Computed values

tetragonal HfSiO4 (hafnium orthosilicate) (P-4m2) by DFT-PBE -> density 7.213 g/cm³, lattice constant a 3.326 Å [measured: HfSiO4 (hafnon (zircon type), I41/amd): density = 6.97 g/cm³]
tetragonal SmY (P4/mmm) by DFT-PBEsol -> density 6.229 g/cm³, mean distance to the nearest neighbour 3.523 Å, lattice constant a 3.523 Å, lattice constant c 5.140 Å, mean distance from the Y site to its 12 nearest neighbours 3.560 Å